Simulation summary

Crystal  Symmetry  System  Theory  First-inflection energy of the nitrogen K absorption edge with a full 1s core hole [eV]  Position of the lowest-energy peak in the nitrogen K-edge X-ray absorption spectrum calculated with a full 1s core hole [eV]  X-ray absorption cross section at the first maximum of the nitrogen K edge in the full-core-hole approximation [Mb]  Position of the nitrogen K-edge absorption maximum in the full core-hole (FCH) approximation [eV]
Cr9C7N2  P-6m2  element: N, hole: whole  r²SCAN, with a whole hole  398.3  398.8  2.871  398.8
LiBa2ReN4  P21/m  element: N, hole: whole  r²SCAN, with a whole hole  397.1  397.6  1.758  397.6